Calculated properties

protonolysis reaction Sn(NH2)Cl3(g) + NH3(g) → Sn(NH2)2Cl2(g) + HCl(g)
functional: transition-state theory with Eckart tunneling on ωB97M-V//ωB97X-D3(BJ)
remark: this method missed its lab check on rates
decadic logarithm of the fraction of reactive collisions in the infinite-pressure limit at 100 °C: -11.0
decadic logarithm of the fraction of reactive collisions in the infinite-pressure limit at 200 °C: -9.7
decadic logarithm of the fraction of reactive collisions in the infinite-pressure limit at 300 °C: -8.8
decadic logarithm of the fraction of reactive collisions in the infinite-pressure limit at 400 °C: -8.2

aqueous cleavage of the Si-N bond of Si(OPO(OH)2)(OH)2-NHSiH3 (a cluster model of nitride in phosphoric acid) by HF with H3PO4, explicit solvation by 3 extra waters, 1 molar etchant in preassociated form, associative channel
functional: ωB97M-V/SMD//B3LYP-D4
remark: this method missed its lab check
ΔG(separated reactants → adduct IM3) at 25 °C: -42.1 kJ/mol
ΔG(TS4) vs. separated reactants (Si–N cleavage, 25 °C): -10.7 kJ/mol
Gibbs free energy change from the separated reactants to the product complex at 25 °C: -86.7 kJ/mol

TaCl5/Cu(100), clean surface, molecular adsorbate, areal density 0.99 nm⁻²
functional: rev-vdW-DF2
remark: the same calculation in r2SCAN+rVV10 missed its lab check
adsorbate binding energy Eb (more negative = stronger binding): -1.61 eV

layered hexagonal (held flat) BeO with Mg on 50% of the cation sites, stress-free, one quasi-random Be24Mg24O48 cell
functional: HSE06 on r2SCAN+rVV10 geometries
remark: not checked against measurements
energy relative to the wurtzite phase: 155.2 meV per formula unit

fluorine substituting for oxygen in amorphous indium gallium zinc oxide (In:Ga:Zn = 1:3:2), average over sites
functional: HSE06
remark: a learned potential made the glass; not checked against measurements; a lower hop is often missed; one hop doesn't show how mobile it is; the sites that gave a value needn't be typical
lowest energy barrier for one F jump between sites at charge state +1: 1.63 eV

indium zinc oxide (amorphous, 1 In per 1 Zn), In atom (bonded to 5 O at 2.09 to 2.21 Å), quenched sample no. 7, free of defects
functional: HSE06 on r2SCAN geometries
remark: such values missed their lab check, which had only other elements; a learned potential made the glass
QCC C_Q for In-115: -207 MHz

a-Ga2O3, O atom (bonded to 3 Ga; 3.58 Å from the defect) at an O vacancy (charge +2; the missing O was bonded to 3 Ga; nearest metals Ga at 2.2 Å, Ga at 2.5 Å, Ga at 2.5 Å, Ga at 3.0 Å and Ga at 3.6 Å)
functional: LAK on r2SCAN geometries
remark: such values missed their lab check; a learned potential made the glass
¹⁷O NMR quadrupolar coupling parameter C_Q: 4.14 MHz

Al(CH3)3 on Al/Ni-terminated NiAl(110) with 1.2 dmap nm⁻² preadsorbed, 1.64 nm² cell, dmap: 1-dimethylamino-2-propoxide
functional: r2SCAN+rVV10//rev-vdW-DF2
remark: the same calculation in rev-vdW-DF2 missed its lab check on clean surfaces; the layer rearranges into a lower form than its reference; the search may have missed a lower arrangement of the layer; the clean surface's cell may differ in width; it binds differently on the clean surface
adsorption energy difference from the bare surface (positive if weaker): -0.04 eV

a-In2O3, O atom (bonded to 4 In; 3.44 Å from the defect) at an O vacancy holding two H (charge +2; as one H on metal and a hydroxyl; the missing O was bonded to 4 In; nearest metals In at 2.1 Å, In at 2.1 Å, In at 2.4 Å, In at 2.6 Å and In at 3.5 Å)
functional: LAK on r2SCAN geometries
remark: such values missed their lab check; a learned potential made the glass
¹⁷O NMR quadrupolar coupling parameter C_Q: 1.21 MHz

amorphous InGaZnO4 quenched at 270 K/ps, Ga atom (neighbours O at 1.86, 1.87, 1.88 and 1.89 Å; nearest metal Ga at 3.10 Å; 4.35 Å from the defect) at an O vacancy with one H 3.7 Å away (charge 0; as H on metal; the missing O was bonded to 2 In and 1 Ga; the metals nearest to the vacant site are In at 2.0 Å, Zn at 2.2 Å, Zn at 2.6 Å, Zn at 2.7 Å and Ga at 2.9 Å)
functional: HSE06 on r2SCAN geometries
remark: a learned potential made the glass; it may ionize in a larger cell
s-orbital spin population in the atom's PAW sphere: 0.002 electrons
atomic p spin population (PAW sphere): 0.001 electrons
on-site d spin population (PAW sphere): 0.000 electrons

dissociation of adsorbed Si2Cl6 into adsorbed SiCl2SiCl3 and Cl on Mo/Si-terminated tetragonal MoSi2(110)
functional: rev-vdW-DF2
remark: not checked against measurements
reaction energy with each species adsorbed separately: -0.89 eV

wet-etch step in which aqueous HF2⁻ cleaves SiH2(OH)-H at the Si-H bond, 3 additional explicit water molecules, 1 M etchant, associative mechanism
functional: ωB97M-V/SMD//B3LYP-D4
remark: this method missed its lab check
Gibbs free energy barrier at 25 °C (largest rise from the reactants or any preceding minimum): 54.6 kJ/mol
log10 of the Eyring rate constant per bond (s⁻¹) at 25 °C and 1 M etchant: 3.2
per-bond log_10(k_TST/L mol⁻¹ s⁻¹) at 25 °C in the dilute limit: 3.2

β-Si3N4(0001) (NH2: 6.0 nm⁻², NH: 6.0 nm⁻²), loss peak (mostly the N-H stretch of weakly hydrogen-bonded NH bonded to two Si) in the infrared difference spectrum (after less before, reacting groups only, field normal to the surface, 20 cm-1 line width) of the step Ru(dmbd)(CO)3 → Ru(dmbd)(CO)2* + CO (dmbd = 2,3-dimethylbutadiene), cell area 1.5 nm²
functional: r2SCAN+rVV10
remark: such values missed their lab check in r2SCAN+rVV10; the product may have lower forms
harm. freq.: 3395 1/cm

gas-phase abstraction Ru(MeCp)2 + OH → Ru(cyclo[C(CH2)CHCHCHCH])(MeCp) + H2O
functional: ωB97M-V//ωB97X-D3(BJ)
remark: this method missed its lab check on activation energies
enthalpy of the doublet transition state relative to the separated reactants at 298 K: -10.9 kJ/mol

Al substituting for Hf at the (-111) twin boundary in monoclinic HfO2, Hf-site substitutional, d = 0.8 Å from the boundary plane, q = -1, 1 solute per 1.32 nm² of boundary area
functional: r²SCAN
remark: not checked against measurements; no finite-size charge correction; the two grains differ in potential
ΔE_seg from a substitutional site in bulk HfO2 (negative = attractive): -0.60 eV

the reaction SiBr2I2* → SiBr2I* + I* on Si-terminated ZrSi2(021) (axes c < a < b)
functional: RPBE//rev-vdW-DF2
remark: the reactant is unbound in this method, so this means little
forward activation barrier from the adsorbed reactant: 0.04 eV